Calculated properties

Within r²SCAN, Si_Al substitution at the metastable configuration of the coincidence-site-lattice interface between Al-terminated θ-CuAl2(001) and Ta-terminated WC-type TaN(0001) (solute at its lowest-energy site, one per 1.08 nm², with TaN strained 0.1% and -3.7% to fit a 3:15 surface-cell match at 15° rotation) (remark: an idealized interface, with no sites tried inside the TaN; the clean interface may be only metastable) is found to have a nearest Cu neighbour distance from the Si solute of 2.22 angstrom, a nearest Ta neighbour distance from the Si solute of 2.60 angstrom, a nearest Al neighbour distance from the Si solute of 2.76 angstrom, a magnetic moment of the Si solute (Hirshfeld) of 0.00 μ_B and a site volume of the Si solute from Voronoi tessellation of 15.8 Å³.